Simulation summary

monoclinic InGaZnO₄ (IGZO) in P2/m, Li dopant on a Zn site paired with a vacancy on the O sublattice, cation-ordered cell, O site with 3 In + 1 Zn neighbours and average bond length 2.12 Å, M = 1 μB at charge 0, M = 0 μB at charge -1 / HSE06 (remark: one charge is never the lowest (negative U)) / mass-weighted atomic displacement between the relaxed 0 and -1 charge states 3.72 amu^½ Å / largest atom displacement on changing charge state, 0/-1 0.19 Å
diamond cubic silicon in Fd3̄m, substitutional Sb atom paired with a N interstitial defect, total spin moment of 1 μB in the +1 charge state and 0 μB in the 0 charge state / HSE06 / mass-weighted atomic displacement between the relaxed +1 and 0 charge states 4.99 amu^½ Å / largest atom displacement on changing charge state, +1/0 0.32 Å
monoclinic hafnia in P2₁/c, F dopant on an O site paired with a H interstitial defect, 3-fold Hf-coordinated O site, mean distance 2.08 Å, total magnetic moment 0 μB for q = +2 and 1 μB for q = +1 / HSE06 (remark: one charge is never the lowest (negative U); the pair isn't bound at some charges) / mass-weighted atomic displacement between the relaxed +2 and +1 charge states 2.32 amu^½ Å / largest atom displacement on changing charge state, +2/+1 0.19 Å
beta-silicon nitride, Si-on-N antisite defect paired with a vacancy on the N sublattice, N sites: CN = 3 to Si, d_avg = 1.74 Å, and CN = 3 to Si, d_avg = 1.74 Å, M = 0 μB (q = -2), 1 μB (q = -3) / HSE06 / mass-weighted atomic displacement between the relaxed -2 and -3 charge states 1.55 amu^½ Å / largest atom displacement on changing charge state, -2/-3 0.14 Å